First-principles data

Ta4Nb2Mo3W3 in R-3m, no. 166 (superlattice with 1/1 periodicity) was studied in rev-vdW-DF2, where its density of states within about 0.4 eV of the Fermi level equals 0.752 states/eV per atom.
Within BEEF-vdW, Zr3CuAuIn in Pmma, no. 51 (superlattice with 2/2 periodicity) is found to have a density of states within about 0.4 eV of the Fermi level of 0.955 states/eV per atom.
Within MVS, SmMnGa in P4/nmm is found to have a density of states within about 0.4 eV of the Fermi level of 1.395 states/eV per atom, a spin polarisation near the Fermi level of 69.34 % and a largest spin moment on one atom of 5.455 μB.
Within GGA-PBEsol, NbTiWCo in P4mm, no. 99 is found to have a density of states within about 0.4 eV of the Fermi level of 0.905 states/eV per atom.
LaPt4 in I4/mmm, no. 139 was studied in GGA-PBEsol, where its density of states within about 0.4 eV of the Fermi level equals 1.040 states/eV per atom.
Within r2SCAN+SOC, La2Au2AlInGa4 in Pmm2, no. 25 (superlattice with 2/2 periodicity) is found to have a density of states within about 0.4 eV of the Fermi level of 0.277 states/eV per atom.
Within r²SCAN, AlB2 (aluminium diboride) in P6/mmm, no. 191 is found to have a density of states within about 0.4 eV of the Fermi level of 0.116 states/eV per atom.
HfNi4Hg in F-43m, no. 216 was studied in mBEEF, where its density of states within about 0.4 eV of the Fermi level equals 0.697 states/eV per atom.
Within BLYP, Ni2Sn3 in P-3m1, no. 164 is found to have a density of states within about 0.4 eV of the Fermi level of 0.535 states/eV per atom.
CoPtNiSi3 in R3m, no. 160 was studied in LDA, where its density of states within about 0.4 eV of the Fermi level equals 0.486 states/eV per atom.
BaCuAs in P63/mmc was studied in rev-vdW-DF2, where its density of states within about 0.4 eV of the Fermi level equals 0.181 states/eV per atom.
AgAuIn4 in P-3m1, no. 164 (superlattice with 2/2 periodicity) was studied in GGA-PBEsol, where its density of states within about 0.4 eV of the Fermi level equals 0.340 states/eV per atom.